DFT (r2SCAN) run on ScAuGe (P-6m2) finished: principal EFG component V_zz at the Ge site = 10.3 ×10²¹ V/m², η of the EFG at Ge = 0.00, magnitude of the Ge quadrupole coupling constant = 49.0 MHz, maximum germanium nuclear quadrupole resonance (NQR) frequency = 8.16 MHz
DFT (r2SCAN) run on vanadium chromium carbide V₂Cr₂C₃ (C2/m) finished: intraband plasma frequency = 2.64 eV, root-mean-square Fermi velocity = 1.95 ×10⁵ m/s, ρλ = 15.6 ×10⁻¹⁶ Ω m², smallest principal plasma frequency = 2.07 eV, Drude plasma energy (maximum over directions) = 3.07 eV, ρλ along the most favorable axis = 12.0 ×10⁻¹⁶ Ω m²
DFT (r2SCAN) run on CaCu₄Zn₄ intermetallic (I4/m) finished: mean Bader basin volume V_Bader of Ca = 16.1 Å3, mean Bader basin volume V_Bader of Cu = 14.6 Å3, mean Bader basin volume V_Bader of Zn = 18.0 Å3
DFT (r2SCAN) run on Zn12In (I4/mmm) finished: shortest Zn–Zn bond length = 2.56 angstrom, Zn–In nearest-neighbor distance = 3.02 angstrom